Relaxed structures from a DFT study of Zr at the coincidence interface of Mo(110) with Ta-terminated WC-type TaN(0001)

They can include metastable forms and reference structures, such as a clean host or a free molecule. Learned potentials proposed many of the starting structures, and made any amorphous part.

A periodic cell (Mo89N42Ta56Zr), relaxed in r2SCAN with the first 43 atoms held:
188
Lattice="0 7.7175 0 -13.6428 0 0 -0.8689 -1.413 24.5561" pbc="T T T"
Mo -1.758 2.197 0.004
N -2.921 0.584 20.647
N -0.978 2.755 20.648
N -3.889 3.339 20.65
N -1.952 5.534 20.647
N -7.773 -1.166 20.66
N -10.701 -0.664 20.681
N -13.643 -0.034 20.654
N -5.828 1.098 20.654
N -8.746 1.564 20.668
N -11.68 2.104 20.679
N -6.8 3.826 20.656
N -9.723 4.302 20.677
N -12.662 4.89 20.669
N -4.857 6.083 20.653
Ta -3.247 -0.994 22.13
Ta -6.16 -0.54 22.134
Ta -9.056 -0.163 22.14
Ta -11.999 0.39 22.127
Ta -1.297 1.133 22.113
Ta -4.219 1.757 22.135
Ta -7.124 2.152 22.134
Ta -10.029 2.562 22.143
Ta -12.984 3.204 22.12
Ta -2.275 3.939 22.121
Ta -5.192 4.478 22.135
Ta -8.088 4.849 22.136
Ta -11.01 5.319 22.138
Ta -13.963 6.031 22.116
Mo -5.319 0.777 24.472
Mo -13.533 0.854 24.507
Mo -8.064 0.914 24.455
Mo -10.793 0.975 24.521
Mo -3.522 3.332 24.538
Mo -14.448 3.413 24.513
Mo -6.231 3.389 24.458
Mo -11.696 3.512 24.545
Mo -8.98 3.528 24.464
Mo -4.416 5.9 24.501
Mo -12.614 6.034 24.532
Mo -7.147 6.01 24.453
Mo -1.721 5.962 24.546
Mo -9.89 6.125 24.488
Mo -8.101 1.013 2.143
Mo -5.385 0.984 2.134
Mo -6.291 3.567 2.127
Mo -4.482 6.121 2.145
Mo -7.195 6.15 2.131
Mo -13.561 0.986 2.213
Mo -10.834 1.017 2.178
Mo -2.659 0.967 2.174
Mo -3.572 3.543 2.163
Mo -0.826 3.546 2.197
Mo -11.747 3.582 2.197
Mo -9.006 3.589 2.152
Mo -12.656 6.145 2.21
Mo -1.741 6.113 2.185
Mo -9.919 6.162 2.167
Mo -12.65 2.282 4.402
Mo -9.918 2.29 4.397
Mo -7.202 2.287 4.377
Mo -4.486 2.274 4.374
Mo -1.754 2.278 4.397
Mo -2.666 4.845 4.385
Mo -13.566 4.855 4.406
Mo -10.821 4.859 4.395
Mo -8.105 4.862 4.381
Mo -5.392 4.852 4.375
Mo -11.733 7.428 4.401
Mo -9.008 7.436 4.387
Mo -6.298 7.428 4.375
Mo -3.572 7.415 4.383
Mo -0.839 7.426 4.403
Mo -13.56 0.997 6.607
Mo -10.82 0.999 6.626
Mo -8.106 0.999 6.635
Mo -5.392 0.99 6.623
Mo -2.673 1.001 6.605
Mo -11.737 3.571 6.63
Mo -9.01 3.572 6.638
Mo -6.298 3.565 6.629
Mo -3.578 3.568 6.608
Mo -0.842 3.573 6.608
Mo -12.64 6.139 6.613
Mo -9.918 6.148 6.634
Mo -7.199 6.138 6.632
Mo -4.486 6.136 6.616
Mo -1.75 6.145 6.617
Mo -11.732 -0.264 8.842
Mo -3.574 -0.316 8.83
Mo -0.851 -0.308 8.772
Mo -12.64 2.335 8.793
Mo -4.487 2.264 8.835
Mo -1.751 2.276 8.801
Mo -2.667 4.833 8.813
Mo -13.572 4.869 8.811
Mo -8.998 -0.286 8.873
Mo -6.298 -0.301 8.871
Mo -9.907 2.309 8.868
Mo -7.199 2.274 8.884
Mo -5.393 4.832 8.854
Mo -10.81 4.878 8.857
Mo -8.101 4.863 8.888
Mo -2.736 0.955 11.039
Mo -3.585 3.491 11.029
Mo -11.724 3.681 11.047
Mo -12.616 6.13 11.036
Mo -5.37 0.894 11.091
Zr -13.55 1.009 11.08
Mo -8.108 1.01 11.13
Mo -10.775 1.089 11.076
Mo -6.276 3.49 11.114
Mo -9.002 3.633 11.127
Mo -0.866 3.644 11.078
Mo -4.485 6.033 11.051
Mo -7.18 6.107 11.126
Mo -1.77 6.118 11.058
Mo -9.918 6.234 11.111
Ta -6.168 -0.502 13.461
Ta -9.049 -0.135 13.461
Ta -11.974 0.35 13.482
Ta -1.345 1.078 13.512
Ta -4.237 1.769 13.466
Ta -7.132 2.194 13.46
Ta -10.026 2.587 13.451
Ta -12.97 3.174 13.466
Ta -2.27 3.904 13.479
Ta -5.194 4.506 13.46
Ta -8.089 4.888 13.462
Ta -10.997 5.318 13.457
Ta -13.965 6.013 13.474
Ta -3.257 6.697 13.47
N -10.689 -0.662 14.924
N -13.637 -0.063 14.949
N -5.831 1.11 14.945
N -8.745 1.578 14.932
N -11.677 2.098 14.914
N -0.975 2.739 14.942
N -3.896 3.339 14.947
N -6.8 3.841 14.942
N -9.717 4.311 14.927
N -12.657 4.872 14.913
N -1.955 5.519 14.946
N -4.863 6.088 14.947
N -7.77 6.567 14.943
N -2.93 0.576 14.954
Ta -6.162 -0.567 16.358
Ta -9.082 -0.066 16.356
Ta -12.007 0.478 16.356
Ta -1.29 1.077 16.363
Ta -4.218 1.655 16.361
Ta -7.136 2.173 16.356
Ta -10.057 2.68 16.351
Ta -12.983 3.247 16.351
Ta -2.267 3.849 16.359
Ta -5.19 4.406 16.358
Ta -8.108 4.911 16.357
Ta -11.032 5.433 16.351
Ta -13.958 6.019 16.356
Ta -3.242 6.613 16.36
N -10.706 -0.624 17.799
N -13.632 -0.042 17.798
N -2.915 0.547 17.8
N -5.836 1.084 17.8
N -8.758 1.592 17.8
N -11.681 2.138 17.797
N -0.964 2.732 17.797
N -3.889 3.305 17.799
N -6.809 3.826 17.8
N -9.732 4.339 17.799
N -12.656 4.905 17.795
N -1.94 5.5 17.798
N -4.862 6.056 17.8
N -7.782 6.567 17.801
Ta -3.241 -1.101 19.239
Ta -6.162 -0.573 19.242
Ta -9.084 -0.071 19.245
Ta -12.007 0.482 19.243
Ta -1.292 1.085 19.237
Ta -4.216 1.654 19.241
Ta -7.135 2.166 19.242
Ta -10.059 2.677 19.246
Ta -12.982 3.254 19.24
Ta -2.267 3.854 19.237
Ta -5.189 4.403 19.241
Ta -8.11 4.905 19.243
Ta -11.034 5.434 19.245
Ta -13.958 6.028 19.239

A periodic cell (Mo89N42Ta56Zr), relaxed in r2SCAN with the first 43 atoms held:
188
Lattice="0 7.7175 0 -13.6428 0 0 -0.8689 -1.413 24.5561" pbc="T T T"
Mo -1.758 2.197 0.004
N -2.921 0.584 20.647
N -0.978 2.755 20.648
N -3.889 3.339 20.65
N -1.952 5.534 20.647
N -7.773 -1.166 20.66
N -10.701 -0.664 20.681
N -13.643 -0.034 20.654
N -5.828 1.098 20.654
N -8.746 1.564 20.668
N -11.68 2.104 20.679
N -6.8 3.826 20.656
N -9.723 4.302 20.677
N -12.662 4.89 20.669
N -4.857 6.083 20.653
Ta -3.247 -0.994 22.13
Ta -6.16 -0.54 22.134
Ta -9.056 -0.163 22.14
Ta -11.999 0.39 22.127
Ta -1.297 1.133 22.113
Ta -4.219 1.757 22.135
Ta -7.124 2.152 22.134
Ta -10.029 2.562 22.143
Ta -12.984 3.204 22.12
Ta -2.275 3.939 22.121
Ta -5.192 4.478 22.135
Ta -8.088 4.849 22.136
Ta -11.01 5.319 22.138
Ta -13.963 6.031 22.116
Mo -5.319 0.777 24.472
Mo -13.533 0.854 24.507
Mo -8.064 0.914 24.455
Mo -10.793 0.975 24.521
Mo -3.522 3.332 24.538
Mo -14.448 3.413 24.513
Mo -6.231 3.389 24.458
Mo -11.696 3.512 24.545
Mo -8.98 3.528 24.464
Mo -4.416 5.9 24.501
Mo -12.614 6.034 24.532
Mo -7.147 6.01 24.453
Mo -1.721 5.962 24.546
Mo -9.89 6.125 24.488
Mo -8.1 1.01 2.147
Mo -5.383 0.981 2.131
Mo -6.29 3.564 2.129
Mo -7.195 6.148 2.135
Mo -4.481 6.119 2.149
Mo -13.562 0.984 2.212
Mo -10.836 1.014 2.177
Mo -2.658 0.963 2.175
Mo -3.569 3.54 2.161
Mo -0.827 3.545 2.198
Mo -11.746 3.579 2.199
Mo -9.007 3.586 2.157
Mo -12.658 6.142 2.21
Mo -1.741 6.111 2.184
Mo -9.919 6.161 2.166
Mo -12.651 2.279 4.404
Mo -9.916 2.288 4.403
Mo -7.196 2.277 4.375
Mo -4.48 2.265 4.376
Mo -1.749 2.271 4.398
Mo -5.384 4.842 4.371
Mo -2.662 4.838 4.39
Mo -13.567 4.851 4.403
Mo -10.83 4.859 4.396
Mo -8.105 4.857 4.379
Mo -11.737 7.428 4.399
Mo -9.016 7.436 4.388
Mo -6.298 7.42 4.384
Mo -3.57 7.409 4.384
Mo -0.841 7.422 4.402
Mo -13.561 0.986 6.62
Mo -10.841 0.994 6.632
Mo -8.107 0.992 6.637
Mo -5.375 0.986 6.623
Mo -2.661 0.99 6.614
Mo -9.027 3.544 6.604
Mo -11.742 3.563 6.626
Mo -6.282 3.551 6.624
Mo -3.565 3.552 6.607
Mo -0.834 3.563 6.62
Mo -12.654 6.141 6.615
Mo -9.933 6.148 6.629
Mo -4.475 6.131 6.617
Mo -1.749 6.13 6.618
Mo -7.185 6.157 6.599
Mo -3.555 -0.315 8.839
Mo -0.838 -0.303 8.809
Mo -12.667 2.286 8.842
Mo -1.738 2.267 8.814
Mo -2.657 4.825 8.828
Mo -13.564 4.859 8.822
Mo -11.753 -0.271 8.863
Mo -6.285 -0.297 8.88
Mo -9.038 -0.243 8.898
Mo -7.171 2.227 8.897
Mo -4.466 2.245 8.853
Mo -9.925 2.277 8.885
Zr -8.105 4.85 8.904
Mo -5.33 4.823 8.86
Mo -10.885 4.873 8.868
Mo -2.663 0.927 11.032
Mo -3.562 3.462 11.04
Mo -5.345 0.881 11.11
Mo -13.573 0.999 11.068
Mo -8.098 1.004 11.144
Mo -10.855 1.102 11.099
Mo -6.257 3.477 11.139
Mo -0.842 3.552 11.083
Mo -11.747 3.662 11.063
Mo -4.459 6.022 11.067
Mo -1.752 6.1 11.061
Mo -12.656 6.199 11.054
Mo -9.939 6.238 11.135
Mo -9.039 3.609 11.176
Mo -7.165 6.119 11.177
Ta -6.166 -0.504 13.463
Ta -9.065 -0.129 13.464
Ta -11.994 0.369 13.463
Ta -1.3 1.1 13.479
Ta -4.225 1.773 13.463
Ta -7.132 2.191 13.469
Ta -10.028 2.581 13.455
Ta -12.982 3.165 13.471
Ta -2.275 3.916 13.48
Ta -5.194 4.505 13.465
Ta -8.099 4.89 13.469
Ta -11.008 5.321 13.459
Ta -13.966 5.989 13.477
Ta -3.252 6.717 13.468
N -10.701 -0.66 14.921
N -13.64 -0.053 14.932
N -2.926 0.582 14.947
N -5.83 1.114 14.947
N -8.746 1.58 14.939
N -11.68 2.097 14.916
N -0.977 2.741 14.943
N -3.893 3.344 14.95
N -6.801 3.843 14.944
N -9.723 4.315 14.929
N -12.659 4.872 14.92
N -1.954 5.526 14.947
N -4.861 6.093 14.947
N -7.775 6.569 14.943
Ta -6.163 -0.564 16.358
Ta -9.085 -0.064 16.357
Ta -12.009 0.479 16.352
Ta -1.292 1.081 16.357
Ta -4.216 1.658 16.358
Ta -7.136 2.175 16.359
Ta -10.06 2.681 16.354
Ta -12.984 3.249 16.353
Ta -2.268 3.853 16.359
Ta -5.19 4.409 16.359
Ta -8.111 4.913 16.358
Ta -11.035 5.434 16.352
Ta -13.959 6.024 16.355
Ta -3.243 6.618 16.358
N -10.708 -0.623 17.799
N -13.633 -0.04 17.796
N -2.915 0.55 17.798
N -5.835 1.086 17.8
N -8.759 1.594 17.801
N -11.683 2.139 17.797
N -0.965 2.733 17.797
N -3.889 3.308 17.799
N -6.809 3.828 17.801
N -9.734 4.341 17.8
N -12.658 4.906 17.797
N -1.94 5.503 17.797
N -4.862 6.059 17.8
N -7.783 6.568 17.801
Ta -3.241 -1.1 19.239
Ta -6.162 -0.572 19.242
Ta -9.085 -0.07 19.245
Ta -12.008 0.483 19.242
Ta -1.292 1.085 19.235
Ta -4.215 1.655 19.24
Ta -7.136 2.167 19.243
Ta -10.06 2.678 19.247
Ta -12.983 3.255 19.24
Ta -2.267 3.855 19.237
Ta -5.189 4.404 19.241
Ta -8.11 4.905 19.244
Ta -11.034 5.435 19.246
Ta -13.959 6.029 19.238

A periodic cell (Mo89N42Ta56Zr), relaxed in r2SCAN with the first 43 atoms held:
188
Lattice="0 7.7175 0 -13.6428 0 0 -0.8689 -1.413 24.5561" pbc="T T T"
Mo -1.758 2.197 0.004
N -2.921 0.584 20.647
N -0.978 2.755 20.648
N -3.889 3.339 20.65
N -1.952 5.534 20.647
N -7.773 -1.166 20.66
N -10.701 -0.664 20.681
N -13.643 -0.034 20.654
N -5.828 1.098 20.654
N -8.746 1.564 20.668
N -11.68 2.104 20.679
N -6.8 3.826 20.656
N -9.723 4.302 20.677
N -12.662 4.89 20.669
N -4.857 6.083 20.653
Ta -3.247 -0.994 22.13
Ta -6.16 -0.54 22.134
Ta -9.056 -0.163 22.14
Ta -11.999 0.39 22.127
Ta -1.297 1.133 22.113
Ta -4.219 1.757 22.135
Ta -7.124 2.152 22.134
Ta -10.029 2.562 22.143
Ta -12.984 3.204 22.12
Ta -2.275 3.939 22.121
Ta -5.192 4.478 22.135
Ta -8.088 4.849 22.136
Ta -11.01 5.319 22.138
Ta -13.963 6.031 22.116
Mo -5.319 0.777 24.472
Mo -13.533 0.854 24.507
Mo -8.064 0.914 24.455
Mo -10.793 0.975 24.521
Mo -3.522 3.332 24.538
Mo -14.448 3.413 24.513
Mo -6.231 3.389 24.458
Mo -11.696 3.512 24.545
Mo -8.98 3.528 24.464
Mo -4.416 5.9 24.501
Mo -12.614 6.034 24.532
Mo -7.147 6.01 24.453
Mo -1.721 5.962 24.546
Mo -9.89 6.125 24.488
Mo -8.1 1.011 2.144
Mo -5.384 0.982 2.133
Mo -6.29 3.566 2.13
Mo -7.195 6.149 2.137
Mo -4.478 6.12 2.144
Mo -13.561 0.985 2.211
Mo -10.832 1.014 2.181
Mo -2.655 0.965 2.173
Mo -3.572 3.542 2.164
Mo -0.826 3.546 2.198
Mo -11.748 3.581 2.195
Mo -9.007 3.588 2.155
Mo -12.656 6.143 2.211
Mo -1.74 6.111 2.184
Mo -9.92 6.162 2.164
Mo -12.649 2.282 4.403
Mo -9.922 2.292 4.392
Mo -7.2 2.283 4.373
Mo -4.475 2.266 4.372
Mo -1.749 2.273 4.398
Mo -5.391 4.845 4.384
Mo -2.658 4.84 4.391
Mo -13.567 4.853 4.402
Mo -10.826 4.861 4.398
Mo -8.11 4.864 4.381
Mo -11.735 7.428 4.404
Mo -9.009 7.437 4.397
Mo -6.292 7.421 4.373
Mo -3.569 7.409 4.38
Mo -0.835 7.422 4.402
Mo -13.558 0.995 6.622
Mo -10.833 0.996 6.635
Mo -8.12 0.971 6.602
Mo -5.375 0.978 6.617
Mo -2.654 0.985 6.605
Mo -11.743 3.575 6.623
Mo -9.025 3.576 6.631
Mo -6.279 3.583 6.596
Mo -3.566 3.564 6.61
Mo -0.83 3.561 6.62
Mo -12.646 6.137 6.624
Mo -9.932 6.142 6.638
Mo -7.2 6.136 6.635
Mo -4.467 6.133 6.614
Mo -1.746 6.139 6.616
Mo -3.551 -0.324 8.844
Mo -0.831 -0.29 8.809
Mo -4.42 2.25 8.845
Mo -12.651 2.3 8.844
Mo -1.746 2.267 8.813
Mo -2.641 4.839 8.828
Mo -13.572 4.859 8.823
Mo -6.266 -0.352 8.882
Mo -11.748 -0.279 8.859
Mo -9.017 -0.298 8.897
Mo -9.975 2.301 8.882
Zr -7.197 2.269 8.899
Mo -5.378 4.844 8.861
Mo -10.837 4.876 8.876
Mo -8.132 4.894 8.903
Mo -2.659 0.928 11.039
Mo -3.564 3.471 11.034
Mo -12.653 6.198 11.045
Mo -5.351 0.875 11.116
Mo -13.569 1.01 11.064
Mo -10.845 1.107 11.098
Mo -0.838 3.549 11.081
Mo -9.024 3.628 11.148
Mo -11.75 3.672 11.069
Mo -4.449 6.023 11.072
Mo -7.18 6.099 11.141
Mo -1.749 6.111 11.067
Mo -9.947 6.232 11.127
Mo -8.117 0.986 11.177
Mo -6.248 3.501 11.169
Ta -6.168 -0.504 13.468
Ta -9.06 -0.132 13.459
Ta -11.992 0.364 13.46
Ta -1.299 1.095 13.48
Ta -4.224 1.769 13.466
Ta -7.137 2.195 13.47
Ta -10.034 2.585 13.461
Ta -12.983 3.163 13.473
Ta -2.275 3.915 13.478
Ta -5.196 4.505 13.462
Ta -8.102 4.887 13.467
Ta -11.009 5.317 13.456
Ta -13.965 5.985 13.476
Ta -3.254 6.718 13.471
N -10.702 -0.662 14.92
N -13.639 -0.055 14.93
N -2.926 0.581 14.949
N -5.83 1.112 14.945
N -8.749 1.58 14.938
N -11.68 2.094 14.916
N -0.978 2.739 14.943
N -3.894 3.343 14.949
N -6.803 3.842 14.946
N -9.724 4.313 14.93
N -12.658 4.87 14.919
N -1.954 5.524 14.947
N -4.861 6.093 14.948
N -7.773 6.57 14.944
Ta -6.163 -0.565 16.359
Ta -9.086 -0.065 16.356
Ta -12.01 0.478 16.351
Ta -1.292 1.08 16.357
Ta -4.217 1.658 16.359
Ta -7.137 2.175 16.359
Ta -10.06 2.68 16.354
Ta -12.984 3.248 16.354
Ta -2.268 3.852 16.359
Ta -5.19 4.408 16.359
Ta -8.111 4.913 16.358
Ta -11.035 5.434 16.352
Ta -13.959 6.022 16.354
Ta -3.243 6.617 16.359
N -10.709 -0.623 17.799
N -13.633 -0.041 17.795
N -2.915 0.549 17.798
N -5.836 1.086 17.801
N -8.759 1.593 17.801
N -11.683 2.138 17.798
N -0.965 2.732 17.797
N -3.889 3.307 17.799
N -6.809 3.827 17.801
N -9.734 4.34 17.801
N -12.658 4.906 17.796
N -1.94 5.502 17.797
N -4.862 6.058 17.8
N -7.784 6.568 17.802
Ta -3.242 -1.1 19.239
Ta -6.162 -0.572 19.242
Ta -9.085 -0.071 19.245
Ta -12.008 0.482 19.242
Ta -1.292 1.085 19.236
Ta -4.216 1.655 19.24
Ta -7.136 2.167 19.243
Ta -10.06 2.678 19.247
Ta -12.983 3.254 19.24
Ta -2.267 3.854 19.237
Ta -5.189 4.403 19.241
Ta -8.11 4.905 19.244
Ta -11.035 5.435 19.245
Ta -13.959 6.029 19.238

A periodic cell (Mo89N42Ta56Zr), relaxed in r2SCAN with the first 43 atoms held:
188
Lattice="0 7.7175 0 -13.6428 0 0 -0.8689 -1.413 24.5561" pbc="T T T"
Mo -1.758 2.197 0.004
N -2.921 0.584 20.647
N -0.978 2.755 20.648
N -3.889 3.339 20.65
N -1.952 5.534 20.647
N -7.773 -1.166 20.66
N -10.701 -0.664 20.681
N -13.643 -0.034 20.654
N -5.828 1.098 20.654
N -8.746 1.564 20.668
N -11.68 2.104 20.679
N -6.8 3.826 20.656
N -9.723 4.302 20.677
N -12.662 4.89 20.669
N -4.857 6.083 20.653
Ta -3.247 -0.994 22.13
Ta -6.16 -0.54 22.134
Ta -9.056 -0.163 22.14
Ta -11.999 0.39 22.127
Ta -1.297 1.133 22.113
Ta -4.219 1.757 22.135
Ta -7.124 2.152 22.134
Ta -10.029 2.562 22.143
Ta -12.984 3.204 22.12
Ta -2.275 3.939 22.121
Ta -5.192 4.478 22.135
Ta -8.088 4.849 22.136
Ta -11.01 5.319 22.138
Ta -13.963 6.031 22.116
Mo -5.319 0.777 24.472
Mo -13.533 0.854 24.507
Mo -8.064 0.914 24.455
Mo -10.793 0.975 24.521
Mo -3.522 3.332 24.538
Mo -14.448 3.413 24.513
Mo -6.231 3.389 24.458
Mo -11.696 3.512 24.545
Mo -8.98 3.528 24.464
Mo -4.416 5.9 24.501
Mo -12.614 6.034 24.532
Mo -7.147 6.01 24.453
Mo -1.721 5.962 24.546
Mo -9.89 6.125 24.488
Mo -8.101 1.01 2.144
Mo -5.387 0.982 2.136
Mo -6.289 3.565 2.126
Mo -7.195 6.147 2.133
Mo -4.478 6.118 2.145
Mo -13.564 0.983 2.21
Mo -10.835 1.014 2.179
Mo -2.659 0.964 2.175
Mo -3.572 3.539 2.163
Mo -0.828 3.545 2.198
Mo -11.749 3.579 2.194
Mo -9.007 3.585 2.16
Mo -12.655 6.14 2.213
Mo -1.742 6.11 2.184
Mo -9.919 6.16 2.168
Mo -12.653 2.281 4.399
Mo -9.923 2.289 4.393
Mo -7.203 2.276 4.387
Mo -4.481 2.266 4.381
Mo -1.755 2.272 4.397
Mo -5.389 4.841 4.375
Mo -2.661 4.838 4.39
Mo -13.569 4.85 4.404
Mo -10.823 4.856 4.407
Mo -8.1 4.851 4.381
Mo -11.741 7.427 4.397
Mo -9.011 7.43 4.385
Mo -6.291 7.417 4.371
Mo -3.573 7.408 4.383
Mo -0.84 7.422 4.402
Mo -13.569 0.992 6.611
Mo -10.841 1.003 6.625
Mo -8.092 1.015 6.6
Mo -5.383 0.984 6.626
Mo -2.664 0.982 6.616
Mo -11.751 3.562 6.624
Mo -9.013 3.566 6.639
Mo -6.283 3.56 6.631
Mo -3.572 3.558 6.616
Mo -0.836 3.557 6.618
Mo -12.652 6.13 6.619
Mo -9.936 6.118 6.603
Mo -7.19 6.127 6.629
Mo -4.474 6.12 6.613
Mo -1.753 6.134 6.618
Mo -3.572 -0.327 8.841
Mo -0.829 -0.3 8.809
Mo -12.67 2.297 8.847
Mo -4.47 2.256 8.848
Mo -1.745 2.256 8.815
Mo -13.581 4.848 8.822
Mo -2.648 4.827 8.829
Mo -11.802 -0.272 8.856
Zr -9.014 -0.286 8.9
Mo -6.236 -0.318 8.877
Mo -9.945 2.335 8.886
Mo -7.192 2.284 8.896
Mo -8.078 4.81 8.902
Mo -5.376 4.821 8.867
Mo -10.836 4.851 8.871
Mo -2.668 0.921 11.027
Mo -3.567 3.465 11.034
Mo -12.655 6.193 11.048
Mo -5.356 0.882 11.105
Mo -13.577 1.001 11.079
Mo -10.846 1.109 11.106
Mo -6.253 3.484 11.133
Mo -0.846 3.542 11.085
Mo -9.017 3.626 11.142
Mo -11.757 3.66 11.067
Mo -4.456 6.014 11.073
Mo -7.171 6.094 11.147
Mo -1.756 6.103 11.062
Mo -8.086 1.026 11.178
Mo -9.959 6.224 11.165
Ta -6.164 -0.503 13.467
Ta -9.062 -0.126 13.466
Ta -11.991 0.369 13.464
Ta -1.301 1.101 13.48
Ta -4.222 1.771 13.462
Ta -7.13 2.191 13.464
Ta -10.033 2.584 13.459
Ta -12.985 3.169 13.474
Ta -2.276 3.918 13.479
Ta -5.195 4.508 13.462
Ta -8.093 4.885 13.467
Ta -11.002 5.314 13.455
Ta -13.965 5.989 13.474
Ta -3.251 6.718 13.47
N -10.699 -0.66 14.921
N -13.64 -0.053 14.931
N -2.926 0.583 14.948
N -5.829 1.113 14.945
N -8.748 1.58 14.938
N -11.679 2.097 14.916
N -0.977 2.742 14.944
N -3.893 3.344 14.948
N -6.8 3.844 14.946
N -9.72 4.314 14.931
N -12.659 4.873 14.92
N -1.953 5.528 14.947
N -4.86 6.093 14.948
N -7.772 6.569 14.942
Ta -6.162 -0.564 16.359
Ta -9.084 -0.064 16.357
Ta -12.009 0.479 16.352
Ta -1.292 1.082 16.357
Ta -4.216 1.659 16.358
Ta -7.136 2.175 16.358
Ta -10.059 2.682 16.354
Ta -12.983 3.249 16.354
Ta -2.267 3.853 16.359
Ta -5.189 4.409 16.358
Ta -8.109 4.913 16.358
Ta -11.034 5.435 16.352
Ta -13.959 6.024 16.354
Ta -3.242 6.618 16.359
N -10.708 -0.623 17.799
N -13.633 -0.04 17.796
N -2.915 0.55 17.798
N -5.835 1.086 17.8
N -8.758 1.594 17.801
N -11.682 2.139 17.798
N -0.965 2.733 17.797
N -3.889 3.308 17.799
N -6.808 3.828 17.801
N -9.733 4.341 17.8
N -12.658 4.907 17.796
N -1.94 5.503 17.797
N -4.862 6.059 17.8
N -7.783 6.568 17.802
Ta -3.241 -1.1 19.239
Ta -6.162 -0.571 19.242
Ta -9.084 -0.07 19.245
Ta -12.008 0.483 19.242
Ta -1.292 1.086 19.236
Ta -4.215 1.656 19.24
Ta -7.135 2.167 19.242
Ta -10.059 2.678 19.247
Ta -12.983 3.255 19.24
Ta -2.267 3.855 19.237
Ta -5.189 4.404 19.241
Ta -8.11 4.905 19.244
Ta -11.034 5.435 19.245
Ta -13.959 6.029 19.238
